{"formula": "splitting of adsorbed H2 into 2 adsorbed hydrogen atoms on the iridium (111) surface carrying 1.2 cyclopentadienyl groups per square nanometer", "case": "1.61 nm² cell", "xc": "RPBE//rev-vdW-DF2", "remark": "the saddle is mainly another motion than the bond's breaking", "activation energy from the adsorbed reactant [eV]": 0.22, "E_a,rev (from separately adsorbed products) [eV]": 0.93, "transition-state energy relative to the gas-phase reactant [eV]": 0.23}
{"formula": "bond-breaking step that turns adsorbed CH3CCHC(CH3)O into adsorbed CH3CCHCCH3 plus oxygen adatom on Co/Si-terminated CoSi2(110)", "xc": "r2SCAN+rVV10//rev-vdW-DF2", "remark": "the same calculation in rev-vdW-DF2 missed its lab check", "activation energy from the adsorbed reactant [eV]": 0.69}
{"formula": "the reaction Rh(MeCp)(chd)* → Rh(cyclo[CH2CHCHCHCHCH])(MeCp)* + H* on Rh(211) precovered with 7.9 NH per nm²", "case": "1.78 nm² cell, chd: 1,3-cyclohexadiene", "xc": "r2SCAN+rVV10//rev-vdW-DF2", "remark": "the same calculation in rev-vdW-DF2 missed its lab check on clean surfaces' barriers; the barrier may be too low, as DFT didn't follow the whole path; the slab's lower magnetic state isn't used", "activation energy from the adsorbed reactant [eV]": 1.65, "transition-state energy relative to the gas-phase reactant [eV]": 0.41}
{"formula": "decomposition of CH3CHNCH3* into CH3CNCH3* and H* over Ni/Si-terminated NiSi(010) (lattice constants ordered b < a < c)", "xc": "optB88-vdW//rev-vdW-DF2", "remark": "the same calculation in rev-vdW-DF2 missed its lab check", "activation energy from the adsorbed reactant [eV]": 0.75, "transition-state energy relative to the gas-phase reactant [eV]": -1.48}
{"formula": "elementary step SiH3Cl* → SiH3* + Cl* on the Si termination of NbSi2(10-12) at 6.5 nm⁻² Br precoverage", "case": "1.53 nm² cell", "xc": "optB88-vdW//rev-vdW-DF2", "remark": "the same calculation in rev-vdW-DF2 missed its lab check on clean surfaces' barriers; the surface itself rearranges; only an estimate, as no saddle converged", "activation energy from the adsorbed reactant [eV]": 1.16, "E_a,rev (from separately adsorbed products) [eV]": 0.93, "transition-state energy relative to the gas-phase reactant [eV]": 0.78}
{"formula": "surface step Al(CH3)F2* → AlF2* + CH3* on Al-terminated ZrAl3(110) with the D0₂₃ structure", "xc": "rev-vdW-DF2", "remark": "this method missed its lab check; the top lies below the separated reactants or products", "activation energy from the adsorbed reactant [eV]": 0.43, "transition-state energy relative to the gas-phase reactant [eV]": -1.56}
{"formula": "reaction Ni(EtCp)2* → Ni(cyclo[C(CHCH3)CHCHCHCH])(EtCp)* + H* on Al/Ni-terminated NiAl(110) precovered with 4.9 C2H5 per nm²", "case": "1.64 nm² cell", "xc": "r2SCAN+rVV10//rev-vdW-DF2", "remark": "the same calculation in rev-vdW-DF2 missed its lab check on clean surfaces' barriers", "activation energy from the adsorbed reactant [eV]": 1.14, "transition-state energy relative to the gas-phase reactant [eV]": 0.34, "transition-state destabilization relative to the clean surface, both energies referenced to the gas (positive = less stable) [eV]": 0.26}
{"formula": "Co(Me-amd)(a) → Co(a) + Me-amd(a) on Co(0001)", "case": "Me-amd: N,N'-dimethylacetamidinate", "xc": "rev-vdW-DF2", "remark": "this method missed its lab check; the saddle has no imaginary mode on a rigid slab", "activation energy from the adsorbed reactant [eV]": 0.22}
{"formula": "(CH3)2NNH2* → N(CH3)2* + NH2* on CH2CHCH2-precovered Mo(110) (2.7 CH2CHCH2/nm²)", "case": "1.12 nm² cell", "xc": "r2SCAN+rVV10//rev-vdW-DF2", "remark": "the same calculation in rev-vdW-DF2 missed its lab check on clean surfaces' barriers; the layer rearranges into a higher form than its reference, and a lower one may exist", "activation energy from the adsorbed reactant [eV]": 0.47, "transition-state destabilization relative to the clean surface, both energies referenced to the gas (positive = less stable) [eV]": 0.88}
{"formula": "reaction Cu(P(CH3)3)(Cp)* → Cu(P(CH3)3)* + (Cp)* on Al-terminated θ-CuAl2(001) precovered with 16.4 H per nm²", "case": "1.83 nm² cell", "xc": "optB88-vdW//rev-vdW-DF2", "remark": "the same calculation in rev-vdW-DF2 missed its lab check on clean surfaces' barriers; the surface itself rearranges; the layer rearranges into a higher form than its reference, and a lower one may exist; the saddle has no imaginary mode on a rigid slab; may include a further rebuilding of the surface", "activation energy from the adsorbed reactant [eV]": 0.18}
{"formula": "Si2Cl6* → SiCl2SiCl3* + Cl* on Si-terminated C54-TiSi2(111) with 5.1 I/nm² preadsorbed", "case": "1.36 nm² cell", "xc": "optB88-vdW//rev-vdW-DF2", "remark": "the same calculation in rev-vdW-DF2 missed its lab check on clean surfaces' barriers; the layer rearranges into a higher form than its reference, and a lower one may exist; only an estimate, as no saddle converged", "activation energy from the adsorbed reactant [eV]": 2.31, "transition-state energy relative to the gas-phase reactant [eV]": 1.63}
{"formula": "reaction SiH3N(CH3)2* → N(CH3)2* + SiH3* on Si-terminated tetragonal WSi2(112) precovered with 4.0 N(CH3)2 per nm²", "case": "1.24 nm² cell", "xc": "rev-vdW-DF2", "remark": "this method missed its lab check on clean surfaces' barriers; only an estimate, as no saddle converged", "activation energy from the adsorbed reactant [eV]": 1.72, "transition-state energy relative to the gas-phase reactant [eV]": 1.34}
{"formula": "reaction NiCp2* → Ni(cyclo[CCHCHCHCH])(Cp)* + H* on Al-terminated Ni2Al3(10-11)", "xc": "r2SCAN+rVV10//rev-vdW-DF2", "remark": "the same calculation in rev-vdW-DF2 missed its lab check", "activation energy from the adsorbed reactant [eV]": 1.42, "transition-state energy relative to the gas-phase reactant [eV]": -0.18}
{"formula": "splitting of surface-bound CH3CCH into surface-bound CH2CCH and one hydrogen adatom on the molybdenum/silicon-terminated (110) face of tetragonal MoSi2", "xc": "r2SCAN+rVV10//rev-vdW-DF2", "remark": "the same calculation in rev-vdW-DF2 missed its lab check", "activation energy from the adsorbed reactant [eV]": 1.01, "transition-state energy relative to the gas-phase reactant [eV]": -2.14}
{"formula": "the reaction CH3OH* → CH3* + OH* on Ru(0001) precovered with 2.9 PF3 per nm²", "case": "1.02 nm² cell", "xc": "optB88-vdW//rev-vdW-DF2", "remark": "the same calculation in rev-vdW-DF2 missed its lab check on clean surfaces' barriers; the program warned about an electronic state", "activation energy from the adsorbed reactant [eV]": 1.67, "E_a,rev (from separately adsorbed products) [eV]": 2.33, "transition-state energy relative to the gas-phase reactant [eV]": 0.67, "transition-state destabilization relative to the clean surface, both energies referenced to the gas (positive = less stable) [eV]": -0.21}
{"formula": "the reaction SiF2N(CH3)2* → SiFN(CH3)2* + F* on Si-terminated HfSi(210) (axes b < c < a)", "xc": "optB88-vdW//rev-vdW-DF2", "remark": "the same calculation in rev-vdW-DF2 missed its lab check", "activation energy from the adsorbed reactant [eV]": 0.27}
{"formula": "the reaction RuCl4* → RuCl3* + Cl* on Al-terminated RuAl(100) precovered with 5.6 Cl per nm²", "case": "1.07 nm² cell", "xc": "RPBE//rev-vdW-DF2", "remark": "the barrier may be too high, as the path starts above the reactants' lowest state; the layer rearranges into a higher form than its reference, and a lower one may exist; the search may have missed a lower arrangement of the layer", "activation energy from the adsorbed reactant [eV]": 0.58, "transition-state energy relative to the gas-phase reactant [eV]": -1.90, "transition-state destabilization relative to the clean surface, both energies referenced to the gas (positive = less stable) [eV]": 3.13}
{"formula": "CH3C(CH2)CH2* → CH3C(CH)CH2* + H* step on a η2-CuAl(001) slab with Al/Cu termination, Miller indices referred to axes b < c < a", "xc": "optB88-vdW//rev-vdW-DF2", "remark": "the same calculation in rev-vdW-DF2 missed its lab check", "activation energy from the adsorbed reactant [eV]": 1.29}
{"formula": "reaction Pt(CH3)3(Cp)* → Pt(cyclo[CCHCHCHCH])(CH3)3* + H* on Si-terminated PtSi(011) (axes b < a < c) precovered with 5.7 Cl per nm²", "case": "1.58 nm² cell", "xc": "RPBE//rev-vdW-DF2", "remark": "the surface itself rearranges; the layer rearranges into a higher form than its reference, and a lower one may exist; the reactant is unbound in this method, so this means little", "activation energy from the adsorbed reactant [eV]": 2.52}
{"formula": "reaction AlH3(N(CH3)3)* → AlH2(N(CH3)3)* + H* on Al/Co-terminated CoAl(110) precovered with 3.3 CH2CHCH2 per nm²", "case": "0.91 nm² cell", "xc": "r2SCAN+rVV10//rev-vdW-DF2", "remark": "the same calculation in rev-vdW-DF2 missed its lab check on clean surfaces' barriers; the slab's lower magnetic state isn't used", "activation energy from the adsorbed reactant [eV]": 0.28, "transition-state energy relative to the gas-phase reactant [eV]": -3.04, "transition-state destabilization relative to the clean surface, both energies referenced to the gas (positive = less stable) [eV]": 0.83}
{"formula": "the reaction Si2H6* → 2 SiH3* on Co/Si-terminated CoSi(100) precovered with 3.2 Me-amd per nm²", "case": "1.56 nm² cell, Me-amd: N,N'-dimethylacetamidinate", "xc": "rev-vdW-DF2", "remark": "this method missed its lab check on clean surfaces' barriers; it may split as it lands; the layer has a lower arrangement that the search missed; the saddle has no imaginary mode on a rigid slab", "activation energy from the adsorbed reactant [eV]": 0.31}
{"formula": "reaction SiH2I2* → SiHI2* + H* on Si-terminated TaSi2(10-12) precovered with 7.9 CH3 per nm²", "case": "1.53 nm² cell", "xc": "RPBE//rev-vdW-DF2", "remark": "the surface itself rearranges; an adsorbed state may be short-lived; it may split as it lands; the layer has a lower arrangement that the search missed; the saddle is mainly another motion than the bond's breaking; the reactant is unbound in this method, so this means little", "activation energy from the adsorbed reactant [eV]": 1.45}
{"formula": "splitting of Hf(CH3O)(CH3)* into Hf(CH3)* + CH3O* on the mixed hafnium/nitrogen-terminated HfN(100) surface", "xc": "RPBE//rev-vdW-DF2", "activation energy from the adsorbed reactant [eV]": 1.66}